Formula	Symmetry	System	Method	Remark	Result	experiment
Fe2Co3Pt3	No. 115	+1.2% uniaxial strain along [001]	DFT (PBE)	-	lattice parameter a 3.726 Å; cell parameter along the c axis 7.577 Å; crystallographic density Dx 13.79 g cm⁻³; mean nearest-neighbour (NN) spacing 2.610 Å; minimum first-shell distance around Co 2.600 Å; longest Co–neighbour distance in the first coordination sphere 2.710 Å	-
Ba2Pr2Co4O11	I4/mmm	-	PBE+U	-	lattice parameter a 5.633 Å; cell parameter along the c axis 15.36 Å	-
Ca3PbF8	No. 123	-	DFT (PBE)	-	lattice parameter a 3.967 Å; cell parameter along the c axis 11.39 Å; crystallographic density Dx 4.444 g cm⁻³; mean nearest-neighbour (NN) spacing 2.419 Å; minimum first-shell distance around F 2.406 Å; longest F–neighbour distance in the first coordination sphere 2.805 Å	-
iridium	-	-	DFT (PBEsol)	-	lattice parameter a 3.830 Å; crystallographic density Dx 22.72 g cm⁻³; mean nearest-neighbour (NN) spacing 2.708 Å	a = 3.839 Å (293 K), density 22.4 g/cm³ (fcc, 293 K)
TaMoCuAl5	No. 123	-1% biaxial strain in the (001) plane	DFT (r2SCAN)	-	lattice parameter a 3.748 Å; cell parameter along the c axis 8.398 Å; crystallographic density Dx 6.690 g cm⁻³; mean nearest-neighbour (NN) spacing 2.650 Å; minimum first-shell distance around Ta 2.650 Å; longest Ta–neighbour distance in the first coordination sphere 2.907 Å	-
Ta2NbVO10	No. 25	-	DFT (PBEsol)	-	lattice parameter a 3.731 Å; lattice parameter b 7.307 Å; cell parameter along the c axis 6.132 Å; crystallographic density Dx 6.613 g cm⁻³; mean nearest-neighbour (NN) spacing 1.874 Å	-
Mg2HgIn2Pb	No. 6	-2% biaxial strain in the (010) plane	DFT (PBEsol)	-	lattice parameter a 6.445 Å; lattice parameter b 4.563 Å; cell parameter along the c axis 9.609 Å; crystallographic density Dx 8.066 g cm⁻³; mean nearest-neighbour (NN) spacing 3.051 Å; minimum first-shell distance around In 3.074 Å	-
hafnium(IV) silicate	No. 3	-1.5% uniaxial strain along [010]	DFT (r2SCAN)	-	lattice parameter a 5.737 Å; lattice parameter b 6.063 Å; cell parameter along the c axis 9.521 Å; crystallographic density Dx 4.072 g cm⁻³; mean nearest-neighbour (NN) spacing 1.701 Å; minimum first-shell distance around Si 1.614 Å	unstrained HfSiO4 (phase not stated): density 6.97 g/cm³
Fe6CoPt	P4/mmm	-1.2% uniaxial strain along [110]	DFT (PBE)	-	lattice parameter a 4.095 Å; cell parameter along the c axis 5.859 Å; crystallographic density Dx 9.958 g cm⁻³; mean nearest-neighbour (NN) spacing 2.496 Å; minimum first-shell distance around Co 2.473 Å; longest Co–neighbour distance in the first coordination sphere 2.473 Å	-
InBP2	No. 160	-	DFT (PBE)	-	lattice parameter a 3.683 Å; cell parameter along the c axis 18.93 Å; crystallographic density Dx 4.204 g cm⁻³; mean nearest-neighbour (NN) spacing 2.136 Å; minimum first-shell distance around P 1.940 Å; longest P–neighbour distance in the first coordination sphere 2.210 Å	-
arsenic(V) fluoride	No. 87	-0.8% biaxial strain in the (001) plane	PBE+D3(BJ)	doubtful	lattice parameter a 6.482 Å	-
Mg5HgSTe2Se3	No. 8	+1.2% biaxial strain in the (100) plane	DFT (PBEsol)	-	lattice parameter a 15.65 Å; lattice parameter b 4.367 Å; cell parameter along the c axis 10.35 Å; crystallographic density Dx 4.130 g cm⁻³; mean nearest-neighbour (NN) spacing 2.591 Å; minimum first-shell distance around S 2.496 Å	-
proustite (silver orthothioarsenite)	-	-	DFT (PBEsol)	-	lattice parameter a 10.64 Å; cell parameter along the c axis 8.766 Å; crystallographic density Dx 5.736 g cm⁻³; mean nearest-neighbour (NN) spacing 2.353 Å	a = 10.8, c = 8.69 Å (proustite), density 5.49 g/cm³ (trigonal)
NaLiAg2In4S8	No. 5	+4.5% biaxial strain in the (001) plane	DFT (PBEsol)	-	lattice parameter a 8.685 Å; lattice parameter b 11.68 Å; cell parameter along the c axis 7.971 Å; crystallographic density Dx 3.950 g cm⁻³; mean nearest-neighbour (NN) spacing 2.509 Å; minimum first-shell distance around In 2.477 Å	-
BaSr3Si4N8	No. 8	-	DFT (PBEsol)	-	lattice parameter a 11.10 Å; lattice parameter b 5.528 Å; cell parameter along the c axis 7.318 Å; crystallographic density Dx 4.621 g cm⁻³; mean nearest-neighbour (NN) spacing 1.953 Å; conventional unit cell angle β 90.48 deg	-
rutile GeO2	P42/mnm	started as rutile	DFT (PBE)	-	lattice parameter a 4.486 Å; cell parameter along the c axis 2.908 Å; crystallographic density Dx 5.937 g cm⁻³; mean nearest-neighbour (NN) spacing 1.901 Å; shortest Ge nearest-neighbor distance 1.901 Å	a = 4.39, c = 2.86 Å (rutile), density 6.239 g/cm³ (α, tetragonal, 293 K)
ZrWMo4N6	P3m1	+3% uniaxial strain along [1-100]	DFT (r2SCAN)	-	lattice parameter a 2.945 Å; cell parameter along the c axis 17.14 Å; crystallographic density Dx 9.765 g cm⁻³; mean nearest-neighbour (NN) spacing 2.183 Å; minimum first-shell distance around N 2.162 Å; longest N–neighbour distance in the first coordination sphere 2.313 Å	-
IrCo3	P-6m2	-	DFT (PBE)	-	lattice parameter a 2.616 Å; cell parameter along the c axis 8.174 Å; crystallographic density Dx 12.64 g cm⁻³; mean nearest-neighbour (NN) spacing 2.505 Å	-
AgCrSSe	No. 160	-	DFT (PBE)	-	lattice parameter a 3.651 Å; cell parameter along the c axis 20.72 Å; crystallographic density Dx 5.642 g cm⁻³; mean nearest-neighbour (NN) spacing 2.455 Å; minimum first-shell distance around Se 2.562 Å; longest Se–neighbour distance in the first coordination sphere 2.802 Å	-
IrRh2Sn	No. 139	-	DFT (r2SCAN)	-	lattice parameter a 3.986 Å; cell parameter along the c axis 7.695 Å; crystallographic density Dx 14.03 g cm⁻³; mean nearest-neighbour (NN) spacing 2.770 Å; minimum first-shell distance around Rh 2.770 Å; longest Rh–neighbour distance in the first coordination sphere 2.819 Å	-
W4Mo3	No. 42	-1.5% biaxial strain in the (001) plane	DFT (PBEsol)	-	lattice parameter a 3.098 Å; lattice parameter b 4.384 Å; cell parameter along the c axis 31.56 Å; crystallographic density Dx 15.86 g cm⁻³; mean nearest-neighbour (NN) spacing 2.684 Å; minimum first-shell distance around Mo 2.684 Å	-
Li5TiP3	No. 15	-	DFT (PBE)	-	lattice parameter a 13.05 Å; lattice parameter b 5.875 Å; cell parameter along the c axis 8.226 Å; crystallographic density Dx 1.947 g cm⁻³; mean nearest-neighbour (NN) spacing 2.446 Å; conventional unit cell angle β 108.4 deg	-
Ti2PtPdSi4	No. 6	-1.2% biaxial strain in the (100) plane	DFT (PBE)	-	lattice parameter a 5.635 Å; lattice parameter b 3.701 Å; cell parameter along the c axis 6.005 Å; crystallographic density Dx 6.756 g cm⁻³; mean nearest-neighbour (NN) spacing 2.476 Å; minimum first-shell distance around Ti 2.531 Å	-
Hf3NbN4	No. 12	-	DFT (PBEsol)	-	lattice parameter a 10.45 Å; lattice parameter b 3.153 Å; cell parameter along the c axis 5.517 Å; crystallographic density Dx 12.72 g cm⁻³; mean nearest-neighbour (NN) spacing 2.213 Å; conventional unit cell angle β 100.4 deg	-
YInN2	No. 123	-	DFT (PBE)	-	lattice parameter a 3.411 Å; cell parameter along the c axis 4.825 Å; crystallographic density Dx 6.853 g cm⁻³; mean nearest-neighbour (NN) spacing 2.412 Å	-
SrCaTi2O6	No. 123	-	DFT (LDA)	-	lattice parameter a 5.421 Å; cell parameter along the c axis 3.831 Å; crystallographic density Dx 4.711 g cm⁻³; mean nearest-neighbour (NN) spacing 2.074 Å	-
ZrSnS4	-	two-dimensional crystal, +2.4% uniaxial strain in its plane, at right angles to a shortest lattice vector	DFT (r2SCAN)	-	lattice parameter a 3.653 Å; lattice parameter b 6.596 Å; mean nearest-neighbour (NN) spacing 2.557 Å; thickness between the outermost atoms 2.871 Å; minimum first-shell distance around S 2.554 Å; longest S–neighbour distance in the first coordination sphere 2.655 Å	-
Hf3TiO8	No. 10	at 6 GPa	DFT (r2SCAN)	-	lattice parameter a 4.709 Å; lattice parameter b 3.140 Å; cell parameter along the c axis 9.428 Å; crystallographic density Dx 8.472 g cm⁻³; mean nearest-neighbour (NN) spacing 2.014 Å; minimum first-shell distance around Hf 2.051 Å	-
SmCoIn3	No. 123	-	DFT (PBE)	-	lattice parameter a 6.906 Å; cell parameter along the c axis 6.877 Å	-
MgZn2O3	Cm	-1% biaxial strain in the (010) plane	DFT (PBE)	-	lattice parameter a 11.82 Å; lattice parameter b 3.332 Å; cell parameter along the c axis 7.667 Å; crystallographic density Dx 4.606 g cm⁻³; mean nearest-neighbour (NN) spacing 1.988 Å; minimum first-shell distance around O 1.976 Å	-
In2GaAlP4	No. 82	-	DFT (PBEsol)	-	lattice parameter a 5.669 Å; cell parameter along the c axis 11.27 Å; crystallographic density Dx 4.128 g cm⁻³; mean nearest-neighbour (NN) spacing 2.408 Å; minimum first-shell distance around Ga 2.363 Å; longest Ga–neighbour distance in the first coordination sphere 2.363 Å	-
K2NiF4-type SRO214	-	-	DFT (PBE)	-	lattice parameter a 3.880 Å; cell parameter along the c axis 12.88 Å; crystallographic density Dx 5.828 g cm⁻³; mean nearest-neighbour (NN) spacing 2.128 Å; minimum first-shell distance around O 1.940 Å; longest O–neighbour distance in the first coordination sphere 2.093 Å	a = 3.87, c = 12.74 Å (K2NiF4 type), density 5.911 g/cm³ (K2NiF4 type)